RhNiCuZn intermetallic (F-43m, No. 216), (110) face, 10.2 Å thick film; v2-sregTM; density of states within about 0.2 eV of the Fermi energy: 1.276 states/eV per atom